Q: What does harmonic transition-state theory on r²SCAN+rVV10//rev-vdW-DF2 give for the reaction Cu(Cp)* → Cu(cyclo[CCHCHCHCH])* + H* on Al/Cu-terminated η2-CuAl(001) (axes b < c < a) (remark: the same calculation in rev-vdW-DF2 missed its lab check on barriers)?
A: The log10(k_1/s⁻¹), forward step, T = 200 °C is -1.9, the log10(k_1/s⁻¹), forward step, T = 300 °C is 0.5, the log10(k_1/s⁻¹), forward step, T = 400 °C is 2.2 and the common logarithm of the rate constant of the back reaction in s⁻¹ per site, at 300 °C and unit coverages is 2.3.

Q: What does HSE06 on r²SCAN geometries give for B substituting for Al at the As core of a 90° Shockley partial in AlAs (F-43m) (Burgers vector 1/6⟨112⟩, line along ⟨110⟩, glide plane (111), core structure: glide set, with the double-period reconstruction, one defect per 16.1 Å of line) (remark: the same calculation in r2SCAN missed its lab check in Si)?
A: The dislocation binding energy of the defect with charge 0, positive if attractive is 0.47 eV.

Q: What does DFT (PBEsol) give for the Zn_6 cluster on Mo(110) with a 1/2 ML (2×1) O overlayer in threefold hollows (unreacted with the surface) (remark: the same calculation in r2SCAN+rVV10 missed its lab check; a larger cell may hold a lower, longer shape; the flat form isn't level)?
A: The E(heaped or upright) − E(flat-lying) is 0.22 eV.

Q: What does r²SCAN+rVV10 on rescaled r²SCAN geometries give for Br bound to the Ni vacancy in Ni2Si (Pnma) (site: lowest of inequivalent Ni sites, Br neighbours 9 Ni, 1 Si, one Si relocated to a site of Ni, incl. vacancy formation, Br ref. HBr minus H2 released, removed Ni ref. pure element) (remark: not checked against measurements)?
A: The solution energy without ZPE correction is 6.15 eV and the impurity solution energy after r2SCAN zero-point correction is 6.16 eV.

Task: estimate the r²SCAN+rVV10//rev-vdW-DF2 result for atomic Cl adlayer on Al-terminated Ni2Al3(10-11) (periodic surface cell of 1.21 square nanometres) (remark: not checked against measurements; the surface itself rearranges; at best metastable in rev-vdW-DF2; may be far too high, as forms that rebuild the surface were set aside).
Answer: E_form per adsorbate (mean, 12.4 nm⁻², Cl2(g) reference) -2.12 eV

Task: estimate the r2SCAN meta-GGA result for the Mo_Ru-O_i pair in Ru (P63/mmc) (96-site supercell, pair distance 1.89 Å, no shared host neighbors, O coordinated to 3 Ru) (remark: not checked against measurements).
Answer: E_b (positive if bound) 0.344 eV

Q: What does DD-r²SCAN + one-dimensional multiphonon theory with HSE06 coupling give for Ga on Al's site next to interstitial H in alpha-Al2O3 (R-3c) (net spin 1 μB at charge -2 and 0 μB at charge -3, in a metastable form at charge -3) (remark: the pair isn't bound at some charges; depends on where the coupling is taken; such values missed their lab check badly, and real capture can be far faster)?
A: The electron capture cross-section σ_n at 300 K via direct multiphonon emission, defect charge q = -2 before capture is 1.3e-18 cm².

Task: estimate the RPBE result for a single Zn atom adsorbed at an A-type, square-microfaceted step of Ir(111).
Answer: energy at the lower step edge relative to the terrace -0.914 eV

Task: estimate the harmonic transition-state theory on r²SCAN+rVV10//rev-vdW-DF2 result for CoH(PF3)3* dissociation to Co(PF3)3* + H* at the (0001) surface of cobalt (remark: the same calculation in rev-vdW-DF2 missed its lab check on barriers; a bond is so stretched that an adsorbate may be little more than its pieces; a ligand is bound by another atom than usual; its magnetic state may differ from rev-vdW-DF2's).
Answer: common logarithm of the rate constant of the back reaction in s⁻¹ per site, at 300 °C and unit coverages 5.4

Q: What does r2SCAN meta-GGA give for a Ga atom (bonded to 4 O; 2.99 Å from the defect) at an O vacancy holding two H (charge +2; as one H on metal and a hydroxyl; the missing O was bonded to 4 In; nearest metals In at 2.1 Å, In at 2.3 Å, In at 2.5 Å, In at 2.6 Å and Ga at 3.3 Å) in a-InGaZnO (In:Ga:Zn = 4:1:1) (remark: such values missed their lab check; a learned potential made the glass)?
A: The ⁷¹Ga QCC (C_Q) is 11.9 MHz and the η_Q is 0.34.

Task: estimate the HSE06 on r²SCAN geometries result for an O atom (bonded to 3 In; 2.45 Å from the defect) at an O vacancy holding one H (charge +1; as H on metal; the missing O was bonded to 3 In and 1 Ga; nearest metals Ga at 1.9 Å, In at 2.2 Å, In at 2.3 Å, In at 2.7 Å and Zn at 3.0 Å) in a-InGaZnO (In:Ga:Zn = 3:1:2) (remark: such values missed their lab check; a learned potential made the glass).
Answer: ¹⁷O NMR quadrupolar coupling parameter C_Q 5.04 MHz

Q: What does HSE06 hybrid DFT give for a N(O) center in ferroelectric orthorhombic HfO2 (O site, CN = 3 (Hf), d_avg = 2.10 Å, M = 1 μB (q = +2), 0 μB (q = +1), metastable at q = +2) (remark: from an extrapolated curve; such barriers missed their lab check, and real ones can be far lower)?
A: The E_b,p (classical, CC diagram, q = +1 before capture) is 0.01 eV.

Task: estimate the r2SCAN meta-GGA result for a Ti(In)-O(i) pair in bixbyite In2O3 (Ia-3) (charge +1, C1 symmetry, atom: the defect's O, with 1 O, 1 Ti and 1 In as neighbours).
Answer: Einstein frequency along the stiffest axis (all other atoms fixed) 695 cm⁻¹, middle principal Einstein frequency of the atom with the rest of the lattice held fixed 492 cm⁻¹ and Einstein wavenumber along the softest principal axis (all other atoms fixed) 277 cm⁻¹

Q: What does r²SCAN+rVV10 give for one Xe atom in TiSi2O6 with an amorphous structure (at one cell's bottleneck, in a ring of 2 Ti, 5 Si and 7 O atoms, centred 1.53 Å from the nearest atom of the undisturbed glass, closest contact Xe to Ti 2.74 Å) (remark: not checked against measurements; a learned potential made the glass; bonds of the glass change)?
A: The permeation barrier (highest point on the lowest-barrier path through the glass, relative to the free gas) is 2.59 eV, the overall diffusion barrier along the optimal minimum-energy path (MEP) through the glass, referenced to the lowest-energy site is 2.93 eV and the ΔZPE (permeation barrier) is 0.02 eV.

Task: estimate the r²SCAN + T-matrix and Boltzmann transport result for a C(O) center in tetragonal GeO2 (defect charge -1, spin moment 1 μ_B, n_def = 1×10²⁰ cm⁻³, scattering by free carriers excluded, direction-averaged) (remark: this method missed its lab check on dopants that give free carriers; the defect's scattering is probably a little low; leaves out scattering by the defect's spin or reorientation).
Answer: lattice thermal conductivity κ_L at 200 K 82.9 W/(m·K), lattice thermal conductivity κ_L at 400 K 34.7 W/(m·K) and lattice thermal conductivity κ_L at 600 K 22.0 W/(m·K)

Task: estimate the ωB97X-D3(BJ) result for RuH2Cl2 + H2 → RuH3Cl + HCl (gas-phase protonolysis).
Answer: d(H–Cl) of the new bond in the second product 1.28 angstrom and Mayer bond order (MBO) of the newly formed H–Cl bond in the second product 0.99

Q: What does ωB97M-V/C-PCM//B3LYP-D4 give for the wet-etch reaction in which aqueous OH⁻ breaks the Si-Si bond of silicon modeled as a Si(OH)3-SiF3 cluster (plus 3 explicit H2O, etchant conc. 1 M, proceeding associatively) (remark: this method missed its lab check)?
A: The ΔG(separated reactants → reactant complex) at 25 °C is -41.2 kJ mol⁻¹, the relative Gibbs free energy of TS1 (Si-O bond forming and 2 H transfers, 25 °C, separated reactants set to zero) is 5.8 kJ mol⁻¹, the Gibbs free energy at 25 °C of adduct intermediate Int1 referenced to the infinitely separated reactants is -41.4 kJ mol⁻¹, the free energy of the Si–Si cleavage transition state TS2 at 25 °C relative to the reactants at infinite separation is -34.0 kJ mol⁻¹, the relative free energy of the bond-cleaved second intermediate bearing a new group on its center (25 °C, sum of isolated reactants set to zero) is -86.2 kJ mol⁻¹ and the free energy of the third intermediate, with the bond cleaved and a new group attached to the centre, with respect to the isolated reactants at 25 °C is -7.4 kJ mol⁻¹.

Q: What does r²SCAN-D4/SMD//B3LYP-D4 give for the aqueous cleavage of the Zn-O bond of Zn(OH)(H2O)2-OZn(OH)(H2O)2 (a cluster model of an oxide of In, Ga, Zn or Sn, such as IGZO or ITO) by HF2⁻ with NH4⁺ (3 further explicit waters, etchant at 1 mol/L, its parts already together, an alternative to the lowest path found, a path on which the metal first binds the new group) (remark: this method missed its lab check; the metal has fewer neighbors than in many solids, so may react far more easily than its film; the metal may hold too few waters; ωB97M-V's barriers on metals are below measured ones; forms with a further bridge, which can be much lower, were left out)?
A: The effective activation Gibbs energy at 25 °C (maximum rise above the lowest preceding minimum, reactants included) is 64.1 kJ mol⁻¹.

Task: estimate the ωB97M-V/C-PCM//B3LYP-D4 with no outer waters result for the aqueous equilibrium [Pt(H2O)4]²⁺ + Br⁻ ⇌ [PtBr(H2O)3]⁺ + H2O (remark: the same calculation in ωB97M-V/SMD missed its lab check).
Answer: log10 of the complex formation constant at 25 °C 17.2

Task: estimate the DLPNO-CCSD(T)/CBS//B3LYP-D4 plus ωB97M-V/SMD solvation result for Al-P bond breaking by HCl(aq) in AlP modeled as an Al(OH)2(H2O)-PH2 cluster (pathway with the new ligand coordinating to the metal first, 3 additional explicit waters, preformed etchant complex at 1 mol/L) (remark: this method missed its lab check; the change with temperature is unreliable; the metal has fewer neighbors than in many solids, so may react far more easily than its film; the metal may hold too few waters; ωB97M-V's barriers on metals are below measured ones).
Answer: per-bond log10 TST rate (rate in s⁻¹) for 1 M preassociated etchant at T = 80 °C 5.5

Task: estimate the ωB97M-V/SMD//B3LYP-D4 with no outer waters result for the aqueous equilibrium [TeO(OH)2(H2O)] + C2H4O2 ⇌ [Te(C2H3O2)(OH)3(H2O)] (ligand, in any protonation state: acetate) (remark: not checked against measurements, and ωB97M-V/SMD's mean absolute error on binding constants is 9.3 log units).
Answer: log K at 25 °C 0.8 and standard reaction Gibbs energy at 25 °C -4.8 kJ mol⁻¹

Q: What does ωB97X-D3(BJ) give for the reactant complex of the gas-phase ligand exchange HfHCl3 + AlH3 → HfH2Cl2 + AlH2Cl (singlet)?
A: The entropy minus the summed entropies of the isolated reactants, all at 1 bar and 298 K is -159.3 J/(mol K), the Hf–Al bond length (additional bond between the reactants) is 2.64 angstrom, the MBO(Hf–Al) for the additional bond between reactants 1 and 2 is 0.57, the Hf–H bond length (additional bond between the reactants) is 2.10 angstrom, the MBO(Hf–H) for the additional bond between reactants 1 and 2 is 0.35 and the H–Al bond length (additional bond between the reactants) is 1.66 angstrom.

Task: estimate the r2SCAN meta-GGA result for a Cu(Y) center in cubic Y2O3 (Y site, CN = 6 (O), d_avg = 2.28 Å, M = 2 μB (q = 0), 1 μB (q = -1), metastable at q = 0) (remark: this method missed its lab check).
Answer: E(0/−) - E_VBM 1.04 eV and E_CBM - E(0/−) 3.63 eV

Q: What does r²SCAN+rVV10 give for Al/H co-substituted polar orthorhombic HfO2, Al at 6.25% of the cation sublattice and H at 3.12% of the anion sublattice (σ = 0, Hf30Al2O62H2 SQS (one configuration), lowest path found for P reversal of 32 f.u., no constraint on the path)?
A: The V_TS per cation is 32.95 Å^3 and the calculated energy band gap (at the transition state) is 4.9 eV.

Q: What does HSE06 on r²SCAN geometries give for a Zn atom (bonded to 4 O at 1.95 to 2.03 Å) in a-InGaZnO (In:Ga:Zn = 1:1:4) (pristine, quenched model 6) (remark: such values missed their lab check; a learned potential made the glass)?
A: The electric quadrupole interaction constant C_Q(⁶⁷Zn) is -6.1 MHz.

Q: What does transition-state theory on ωB97M-V//r²SCAN+rVV10 give for the reaction C2H5* + H* → C2H6(g) (recombinative desorption) at two bonded surface atoms (In-C2H5 and As-H) on otherwise clean InAs(110) (1.57 nm² cell) (remark: r2SCAN+rVV10 missed its lab check on barriers)?
A: The log k (base 10, s⁻¹), 400 °C is 0.3, the log k (base 10, s⁻¹), 550 °C is 2.6 and the log k (base 10, s⁻¹), 700 °C is 4.2.

Task: estimate the ωB97M-V/SMD//B3LYP-D4 result for the aqueous cleavage of the In-As bond of In(OH)2(H2O)-AsH2 (a cluster model of InAs) by acid hydrolysis with H3O⁺ (1 further explicit water, etchant at 1 mol/L, hydrolysis) (remark: this method missed its lab check; in ωB97M-V/SMD it lies below a neighboring minimum, so is no barrier from that side; includes the metal's uptake of water; the metal may hold too few waters; with so few waters the separated reactants lie too high, so the etchant seems too reactive).
Answer: Gibbs energy at 25 °C of the second transition state, where the indium–arsenic bond breaks, referenced to infinitely separated reactants 2.7 kJ mol⁻¹

Task: estimate the r²SCAN+rVV10 result for the band of the rock of CH3 bonded to N (the 2nd highest in wavenumber of 3 such; 3 modes per cell) at the reacting site after the step O-H* + Hf(NMe2)4 → O-Hf(NMe2)3* + HNMe2 on AlN(10-10), with one OH on each top Al and one H on each top N (0.9 nm² cell) (remark: noisy force constants; the product may have lower forms).
Answer: ω_harm (intensity-weighted mean) 1146 cm⁻¹ and harmonic band position after H → D exchange 922 cm⁻¹

Q: What does RPBE//r²SCAN+rVV10 give for the etch step (*O)SiF3 + HBr(g) → *OH + SiBrF3(g) (HBr breaking the last Si-O back bond; once the site has reacted with 2 HF) on single-silanol-terminated (101) surface of α-cristobalite SiO2 with a hydroxyl density of 4.9 nm⁻² (lateral cell size: 1.63 nm²) (remark: not checked against measurements; a proton is already shared or passed in the adsorbed state)?
A: The energy of adsorption before reaction (negative = favourable) is 0.20 eV.

Task: estimate the r²SCAN+rVV10 result for the band of the Si-H stretch of SiH bonded to three Si (mixed with the Ge-H stretch of GeH3 bonded to Si; 3 modes per cell) at the reacting site after the step Ge2H6(g) → GeH3* + GeH3* (at two bonded surface atoms (bare Si and bare Ge)) on otherwise H-terminated Si(110) (slab model with a cell area of 1.3 nm²) (remark: the product may have lower forms).
Answer: harmonic vibrational frequency of the band's lowest mode 2154 cm⁻¹, highest harmonic frequency in the band 2180 cm⁻¹, harmonic wavenumber for polarization perpendicular to the surface 2167 cm⁻¹ and ν̃_harm for in-plane polarised light 2155 cm⁻¹

Task: estimate the PBEsol on r²SCAN geometries result for Sn diffusion by exchange with a vacancy in V2AlC (P63/mmc) (substitutional on the Al site, paired with V_Al) (remark: the same calculation in r2SCAN missed its lab check; diffusion in real samples may be far faster).
Answer: diffusion activation energy at the equilibrium vacancy concentration, bulk Al reference 3.42 eV

Task: estimate the transition-state theory on PBEsol result for a single Ta atom adsorbed at an A-type, square-microfaceted step of Pt(111) (remark: the same calculation in r2SCAN+rVV10 missed its lab check on barriers; the adatom is metastable, as it's lower once it enters or rearranges the surface).
Answer: Γ_edge per path for hops along the step foot at 25 °C 3.4e-06 s⁻¹, Γ_edge per path for hops along the step foot at 100 °C 0.014 s⁻¹, Γ_edge per path for hops along the step foot at 250 °C 190 s⁻¹ and Γ_edge per path for hops along the step foot at 400 °C 37000 s⁻¹